{"formula": "W growth on W(110) by thermal ALD, half-cycle A: WOF4, half-cycle B: H2O", "case": "doses: 10 Pa for 2 s then 100 Pa for 10 s, with 5 s purges", "xc": "a mean-field microkinetic model on optB88-vdW//rev-vdW-DF2 (worse than guessing on published processes)", "remark": "this model missed its lab check; saturation is unsure, as dense layers rebuild the surface; no growth of W, with solid W17O47 favoured; that may be false, as this functional puts deposition too far uphill; the outcome rests on a by-product's vapour pressure, which is very unsure", "net W growth per cycle (200 °C) [atoms/nm²]": 0.00}